DFT results

| compound | space group | system | method | result |
|---|---|---|---|---|
| Ga2In3Te5 | C2/m | antimony substituting for indium (site 1 of 2), doped with 16.7% antimony | HSE06 hybrid DFT | D(E) averaged from about 0.4 eV below to about 0.4 eV above EF 0.346 states/eV per atom |
| VBa2O4 | Fmmm | - | vdW-DF | D(E) averaged from about 0.4 eV below to about 0.4 eV above EF 0.408 states/eV per atom; spin polarisation near the Fermi level 87.07 % |
| Ni2TiSi2 | I4/mmm | - | HSE06 hybrid DFT | D(E) averaged from about 0.4 eV below to about 0.4 eV above EF 0.493 states/eV per atom |
| AlIr7 | Fm-3m | neutral iridium vacancy (next to 12 Ir), 32-atom simulation cell | HSE06 hybrid DFT | D(E) averaged from about 0.4 eV below to about 0.4 eV above EF 0.491 states/eV per atom |
| Al6PtNi3Ru2 | P4/mmm | germanium substituting for aluminum (site 1 of 3), doped with 4.17% germanium | WC | D(E) averaged from about 0.4 eV below to about 0.4 eV above EF 0.393 states/eV per atom |
| IrLaCaSr2 | P4/mmm | - | vdW-DF | D(E) averaged from about 0.4 eV below to about 0.4 eV above EF 0.742 states/eV per atom |
| WTaSSe3 | P3m1 | - | optB88-vdW | D(E) averaged from about 0.4 eV below to about 0.4 eV above EF 0.364 states/eV per atom |
| SnPd9Hf2 | P4/mmm | zirconium substituting for hafnium, 1 in every 4 substituted | r²SCAN+SOC | D(E) averaged from about 0.4 eV below to about 0.4 eV above EF 0.170 states/eV per atom |
| WP4 | C2/c | arsenic substituting for phosphorus (next to 2 P and 2 W), 1 in every 24 substituted | HSE06 hybrid DFT | D(E) averaged from about 0.4 eV below to about 0.4 eV above EF 0.070 states/eV per atom |
| alpha-FeSi2 | - | - | DFT-LDA | D(E) averaged from about 0.4 eV below to about 0.4 eV above EF 0.415 states/eV per atom |
| Ga2Au4Mg2Sr3 | P-3m1 | neutral strontium vacancy (next to 6 Au and 6 Ga), 44-atom simulation cell | HSE06 hybrid DFT | D(E) averaged from about 0.4 eV below to about 0.4 eV above EF 0.443 states/eV per atom |
| Cu15In4 | P4/mmm | Pd substituting for Cu (site 4 of 6), 6.67% Pd | MS0 | D(E) averaged from about 0.4 eV below to about 0.4 eV above EF 0.293 states/eV per atom |
| Ba2Pd3Ga4Sn | C222 | neutral Pd vacancy (5-fold site), 30-atom cell | r²SCAN+SOC | D(E) averaged from about 0.4 eV below to about 0.4 eV above EF 0.492 states/eV per atom |
| Y2Zn3 | Cmcm | - | r2SCAN meta-GGA | D(E) averaged from about 0.4 eV below to about 0.4 eV above EF 0.815 states/eV per atom |
| AlAg6Mg | P4/mmm | neutral silver-on-aluminum antisite, 32-atom simulation cell | HSEsol | D(E) averaged from about 0.4 eV below to about 0.4 eV above EF 0.245 states/eV per atom |
| SnPt7 | Fm-3m | - | r2SCAN meta-GGA | D(E) averaged from about 0.4 eV below to about 0.4 eV above EF 0.942 states/eV per atom |
| Ca2RhGeSn | C2/m | neutral Rh vacancy, 30-atom cell | DFT (PBEsol) | D(E) averaged from about 0.4 eV below to about 0.4 eV above EF 0.505 states/eV per atom |
| Sc6RuP2 | P31m | neutral Ru-on-P antisite, 27-atom cell | BEEF-vdW | D(E) averaged from about 0.4 eV below to about 0.4 eV above EF 1.012 states/eV per atom |
| Ti2NbHfO8 | Pmm2 | phosphorus substituting for oxygen (site 8 of 8), 1 in every 16 substituted | DFT-LDA | D(E) averaged from about 0.4 eV below to about 0.4 eV above EF 0.272 states/eV per atom |
| Al4Ni2MoTi | Pmm2 | neutral molybdenum vacancy, 32-atom simulation cell | DFT (PBEsol) | D(E) averaged from about 0.4 eV below to about 0.4 eV above EF 0.676 states/eV per atom; spin polarisation near the Fermi level 2.34 %; total spin moment ms of the cell 0.941 μ_B; largest local spin magnetic moment μ_spin 0.129 μ_B |
| ScYAsSe | R3m | - | r2SCAN meta-GGA | D(E) averaged from about 0.4 eV below to about 0.4 eV above EF 0.459 states/eV per atom |
| CuPd6Nb | P4/mmm | - | LDA (VWN) | D(E) averaged from about 0.4 eV below to about 0.4 eV above EF 0.768 states/eV per atom |
| MoTiCN | P63mc | - | r²SCAN-L | D(E) averaged from about 0.4 eV below to about 0.4 eV above EF 0.472 states/eV per atom; spin polarisation near the Fermi level -3.06 %; largest local spin magnetic moment μ_spin 0.569 μ_B |
| Pt2Pd | I4/mmm | neutral Pd vacancy, 27-atom cell | DFT (PBEsol) | D(E) averaged from about 0.4 eV below to about 0.4 eV above EF 1.484 states/eV per atom |